Calculated properties

amorphous InGaZnO_x (In/Ga/Zn molar ratio 1/2/1), Ga atom (bonded to 4 O; 2.20 Å from the defect) at an O vacancy holding one H (charge +1; as H on metal; the missing O was bonded to 3 In and 1 Ga; nearest metals In at 1.9 Å, In at 2.5 Å, In at 2.6 Å, Ga at 2.7 Å and Zn at 3.0 Å) | HSE06 on r2SCAN geometries (remark: such values missed their lab check; a learned potential made the glass; includes a lasting rearrangement of the glass) | quadrupole interaction constant C_Q of the ⁷¹Ga nucleus -22.0 MHz